rhombohedral Nb4W [R-3m, rhombohedral] by optB88-vdW => N(E) within ~0.2 eV of EF 1.156 states/eV per atom
tetragonal La2MnO4 [I4/mmm, tetragonal] by PBEsol+SOC (remark: not the ground state) => N(E) within ~0.2 eV of EF 0.378 states/eV per atom, largest atomic spin magnetic moment 3.716 Bohr magnetons, largest orbital moment magnitude on any atom 0.015 Bohr magnetons
tetragonal RuSi2V5 [P-4m2, tetragonal], using the V5RuGe2 cell parameters by BEEF-vdW => N(E) within ~0.2 eV of EF 0.571 states/eV per atom
tetragonal Al3Pt4Ti [I4/mmm, tetragonal], using the TiRu4Al3 cell parameters by r2SCAN+SOC => N(E) within ~0.2 eV of EF 0.391 states/eV per atom
orthorhombic AuCuPdZn [Pmmm, orthorhombic] by HSE06 hybrid DFT => N(E) within ~0.2 eV of EF 0.166 states/eV per atom, mean carrier speed at the Fermi energy 7.967 10⁵ m/s
TiNbAlN [P-6m2] by MS2 => N(E) within ~0.2 eV of EF 0.440 states/eV per atom
3R-niobium disulfide, +2.25% shear, axes [11-20] and [1-100] by DFT-LDA => N(E) within ~0.2 eV of EF 0.875 states/eV per atom, mean carrier speed at the Fermi energy 2.565 10⁵ m/s, energy relative to the unstrained structure 1.825 meV per atom, shear stress σs 1.452 GPa
cubic LaPdPtY [F-43m, cubic] by r2SCAN meta-GGA => N(E) within ~0.2 eV of EF 0.608 states/eV per atom, mean carrier speed at the Fermi energy 6.288 10⁵ m/s, polarization-averaged intraband plasma energy 5.471 eV, mean ρ0 × λ over crystal directions 10.95 10⁻¹⁶ Ω m²
Au3Ag4 [Immm] by HSEsol => N(E) within ~0.2 eV of EF 0.202 states/eV per atom
hexagonal GaLiPt [P63/mmc, hexagonal], using the ZrPtGa cell parameters by DFT-LDA => N(E) within ~0.2 eV of EF 0.347 states/eV per atom
hexagonal Ca3Ga2Mg3 [P-62m, hexagonal] by HSE06 hybrid DFT => N(E) within ~0.2 eV of EF 0.541 states/eV per atom
rhombohedral PtSe [R3m, rhombohedral], under biaxial strain of +3% in the (0001) plane by MS-B86bl => N(E) within ~0.2 eV of EF 0.495 states/eV per atom